[r2SCAN+rVV10] H-Si(110) surface with each top Si atom singly terminated, etch step (*Si)(*SiH)2SiF + HF(g) + H2O(g) → (*Si)(*SiH)SiF2 + *SiH2 + H2O(g) (HF breaking the Si-Si chain bond, with H2O as the proton's relay), simulation cell of 1.25 nm²: newly formed Si–F bond distance in the product state = 1.62 Å, newly formed Si–H bond distance in the product state = 1.50 Å